crystal	symmetry	case	theory	remark	result
BaMg2Sn2	P4/nmm	holes	r2SCAN+SOC	The undoped crystal's own electrons and holes change the coefficient by 10 μV/K or more up to 10²¹ per cm³ at 300 K, up to 10²¹ at 600 K and up to 10²¹ at 900 K, and the second set's often at heavier doping and lower temperature too. Those values, of which some even have their sign reversed, hang on the overlap, and on giving electrons and holes the same relaxation time. r2SCAN can close a real gap. HSE06 gives these bands no gap	Seebeck coefficient at 300 K and a carrier concentration of 1e+20 cm⁻³ 4 uV/K
Li4Ba3Sb4	Immm	electrons	r2SCAN+SOC	The undoped crystal's own electrons and holes change the coefficient by 10 μV/K or more up to 10²⁰ per cm³ at 300 K, up to 10²⁰ at 600 K and up to 10²⁰ at 900 K, and the second set's often at heavier doping and lower temperature too. Those values, of which some even have their sign reversed, hang on the overlap, and on giving electrons and holes the same relaxation time. r2SCAN can close a real gap. HSE06 gives these bands a gap of 0.02 eV	Seebeck coefficient at 300 K and a carrier concentration of 1e+19 cm⁻³ -1 uV/K
titanium rhodium arsenide TiRhAs	F-43m	n-type conduction	HSE06+SOC	-	Seebeck coefficient at 300 K and a carrier concentration of 1e+18 cm⁻³ -559 uV/K; Seebeck coefficient at 300 K and a carrier concentration of 1e+19 cm⁻³ -364 uV/K; Seebeck coefficient at 300 K and a carrier concentration of 1e+20 cm⁻³ -194 uV/K; Seebeck coefficient at 300 K and a carrier concentration of 1e+21 cm⁻³ -124 uV/K
Ge4As2Te7	R-3m	holes	r2SCAN+SOC	The undoped crystal's own electrons and holes change the coefficient by 10 μV/K or more up to 10¹⁸ per cm³ at 300 K, up to 10¹⁹ at 600 K and up to 10²⁰ at 900 K, and the second set's often at heavier doping and lower temperature too. Those values hang on the gap, and on giving electrons and holes the same relaxation time. r2SCAN can close a real gap	Seebeck coefficient at 300 K and a carrier concentration of 1e+18 cm⁻³ 77 uV/K; Seebeck coefficient at 300 K and a carrier concentration of 1e+20 cm⁻³ 112 uV/K